First-principles data

Task: estimate the r2SCAN result for tetragonal intermetallic Hf2Ni2Pt (P4/mbm, #127).
Answer: interband imaginary permittivity ε″ at 3 eV 15 and interband imaginary permittivity ε″ at 5 eV 9.8

Task: estimate the r2SCAN+rVV10 result for orthorhombic PS2Sr4 (Cmcm, #63).
Answer: interstitial electron count per f.u. 0.31

Q: What does r2SCAN+rVV10 give for SrPd4Bi12 (Im-3)?
A: The Bader volume averaged over Sr sites is 22.1 Å3, the Bader volume averaged over Pd sites is 21.1 Å3 and the Bader volume averaged over Bi sites is 31.6 Å3.

Task: estimate the r2SCAN result for trigonal InGaWO6 (indium gallium tungsten oxide) (P-31c, #163).
Answer: in-plane (ab) hole effective mass 7.7 m_0 and m_h* along c 2.1 m_0

Q: What does r2SCAN give for Cu2AlSnSe4 (I-42m)?
A: The formation energy is -0.5 eV atom⁻¹.

Q: What does r2SCAN give for tetragonal intermetallic MnPt6Cu (P4/mmm, #123)?
A: The resistivity–mean free path product along the worst axis is 10.9 ×10⁻¹⁶ Ω m².

Q: What does HSE06 give for monoclinic CsPmMgTe3 (cesium promethium magnesium telluride) (P21/m, #11) (remark: 4f levels left out)?
A: The calculated smallest direct gap is 2.30 eV, the calculated band gap with SOC is 2.03 eV and the calculated lowest direct bandgap including spin-orbit interaction is 2.03 eV.

Task: estimate the r2SCAN result for cubic intermetallic Ru2VGa (Fm-3m, #225).
Answer: volume-normalized absorption cross section of a small nanosphere in water (400–700 nm) 4.7 μm²/μm³ and volume-normalized absorption cross section of a small nanosphere in water (700–1350 nm) 0.91 μm²/μm³

Task: estimate the r2SCAN+rVV10 result for monoclinic Cs2PaI8 (cesium protactinium iodide) (C2/m, #12).
Answer: net spin moment with SOC 0.05 μB per formula unit

Q: What does r2SCAN give for monoclinic ScZrMnSi2 (scandium zirconium manganese silicide) (C2/m, #12)?
A: The stiffness coefficient c44 is 97.7 GPa, the stiffness coefficient c55 is 85.7 GPa, the stiffness coefficient c66 is 102 GPa, the stiffness coefficient c15 is -6.0 GPa, the stiffness coefficient c25 is -0.3 GPa and the stiffness coefficient c35 is 9.8 GPa.

Q: What does r2SCAN give for tetragonal intermetallic PtCu2Zn5 (I4/mmm, #139)?
A: The resistivity–mean free path product along the worst axis is 11.1 ×10⁻¹⁶ Ω m².

Task: estimate the r2SCAN result for ErRu2Ge2 (I4/mmm).
Answer: interband imaginary permittivity ε″ at 3 eV 9.5 and interband imaginary permittivity ε″ at 5 eV 9.1